Simulation summary

r2SCAN predicts that a sheet of InS has an electron affinity of 4.3 eV. WC gives MgCd3S4 (P-43m) a hole mass (harmonic mean over directions) of 0.379 m_e. PBEsol predicts that YAl2SiGe (P-3m1) (2/2 SL) has an energy of formation of -0.4 eV/atom. rev-vdW-DF2 gives a two-dimensional (2D) nanosheet of germanium monoselenide (two monolayers in the same orientation, germanium above germanium) a binding energy of the two layers of 0.239 J/m². PBEsol predicts that Yb2RbTlS2Se2 (R3m) (1/1 SL) has a volume of 26 Å³/atom. PBEsol predicts that MgZnCd2Te4 (Pmm2) (2/2 SL) has a mean electron mass of 0.09 m_e. PBE predicts that Eu4SeSTe2 (P4/mmm) (1/1 SL) has a density of states within about 0.4 eV of the Fermi level of 0.186 states/eV per atom, a spin polarisation near the Fermi level of 83.63 % and a largest spin moment on one atom of 7.059 μB. HSE03 predicts that HfCrCN (P3m1) (remark: not the ground state) has a net moment of 0.7 μB/atom.